First-principles data

Within ωB97M-V/SMD//B3LYP-D4, the second transition state in the aqueous cleavage of the Ge-O bond of Ge(OH)3-OSiH3 (a cluster model of SiGe's oxide) by H3PO4 (4 further explicit waters, etchant at 1 mol/L, associative path; at this point: H transfer) is found to have a Ge-O Wiberg bond order (bond to the leaving group) of 0.39, an intrinsic atomic orbital charge on the central Ge of 1.75 e and an intrinsic atomic orbital charge on the leaving O of -0.88 e.

Al on Si's site next to La on Hf's site in HfSiO4 (I41/amd) (charge -1, spin 1/2, about C1 symmetry, nucleus: O with 1 Si at 1.64 Å and 2 Hf at 2.13 to 2.27 Å, 2.59 Å from the atom with the most spin) was studied in r2SCAN on HSE06 geometries (remark: in a test radical the isotropic part was over 25% off the all-electron value), where its isotropic ¹⁷O hyperfine coupling a equals -12.9 MHz and its axial ¹⁷O hyperfine coupling b (A∥ = a + 2b) equals -4.25 MHz.

Within DD-PBE0 on HSE06 geometries, the complex formed by a phosphorus vacancy and a tin-for-indium substitution in InP (charge +1, spin 1/2, about Cs symmetry, nucleus: In with 4 P at 2.55 to 2.57 Å, 7.27 Å from the atom with the most spin, mean of 2 alike) (remark: this charge is never the stable one) is found to have a net spin on the atom (in its Voronoi cell) of 0.012 electrons.

Within r2SCAN meta-GGA, an O atom (bonded to 4 In; 3.11 Å from the defect) at an O vacancy with one H 2.8 Å away (charge -1; as H on metal; the missing O was bonded to 4 In; the metals nearest to the vacant site are In at 1.8 Å, In at 2.1 Å, In at 2.1 Å, In at 2.6 Å and In at 3.7 Å) in amorphous In2O3 (remark: such values missed their lab check; a learned potential made the glass; it may ionize in a larger cell; metals trap two of the electrons, and in HSE06 such forms are almost never as stable as charge +1) is found to have a quadrupole coupling C_Q of ¹⁷O of -2.36 MHz and a field-gradient asymmetry η of 0.45.